Calculated properties

HSE06 predicts that Ba on Hf's site next to Nb on Hf's site in monoclinic HfO2 [P21/c] (remark: shallow levels aren't counted) has a lowest stable charge of -3 e. HSE06 gives the strontium-tantalum pair (Sr_Zr–Ta_Zr) in monoclinic ZrO2 [P21/c] (remark: shallow levels aren't counted) a lowest stable charge of -2 e. HSE06 predicts that the carbon-oxygen pair (C_Si–O_i) in alpha-quartz SiO2 (remark: C_Si–O_i(-2) is lower with its parts further apart; shallow levels aren't counted) has a lowest stable charge of -2 e.